formula; symmetry; system; theory; remark; result
B1 Hf2 N1; P-6m2, hexagonal; -; r2SCAN; -; bulk modulus 231 GPa
Mg1 O2 Ti1; P6_3/mmc, hexagonal; -; a learned potential, on a structure that the potential relaxed and DFT didn't; -; "volume of the MLFF-optimized structure without DFT optimization 9.26 A^3/atom; MLIP formation energy (MLIP-relaxed structure, no DFT relaxation) -2.894 eV per atom; energy relative to competing phases from a machine-learning potential, on a geometry optimized with the potential but not with DFT 49 meV atom⁻¹"
β-tin monosulfide; -; H_i; a hydrogen-like model (on r²SCAN+rVV10's band mass); a hydrogen-like estimate; "defect donor level below the conduction band edge 0.00 eV; depth of the deepest CTL from the closest band edge 0.00 eV"
Ge1 Hf1 Na2 O5; P4/nmm, tetragonal; -; r²SCAN+rVV10; -; magnetization M 0.00 Bohr magnetons per atom
O16 Sr1 Ta6; Amm2, orthorhombic; -; r2SCAN; -; "density ρ 8.01 g/cc; E_compound − E_competing phases 14 meV atom⁻¹; atomisation energy per atom 7.30 eV per atom"
scandium(III) selenide; Fddd, orthorhombic; -; the study of doping limits (r²SCAN+rVV10, against HSE06's band edges); -; "Fermi-level limit for hole doping, measured upward from the top of the valence band 0.13 eV; n-type doping limit below the conduction band minimum -0.75 eV"
Ag2 Ca3 P4 Sn2; P-3m1, trigonal; -; r²SCAN+rVV10; -; formation energy per atom -0.69 eV per atom
orthorhombic platinum silicide; -; (011) face; the study of adsorption in HSE06 (starting from r²SCAN's structures); -; "ΔE_H* (HSE06) -0.87 eV; CO adsorption energy (HSE06) -0.54 eV; HSE06 adsorption energy of H relative to that of CO -0.33 eV"
Cs3 Pt2 Se4; C2/c, monoclinic; -; PBEsol; -; mean atomic volume 34.8 A^3/atom
Co1 Gd1 Na1 O6 W1; P2_1, monoclinic; -; HSE06; -; theoretical band gap Eg 3.76 eV
Al2 Ba1 Hf1 Os3 Pt1 Zr1; Pmmn, orthorhombic; -; r2SCAN; -; "modulus of elasticity in shear 44 GPa; Young's modulus E 108 GPa"
CaB2C2; P4/mbm; -; r2SCAN; -; formation energy per atom -0.41 eV per atom